{"compound": "ordered Hf0.5Zr0.5S2", "space_group": "#12", "system": "two-dimensional (2D) nanosheet, 1L nanosheet", "method": "PBE+D3(BJ)", "conduction band minimum below the vacuum level [eV]": 5.27}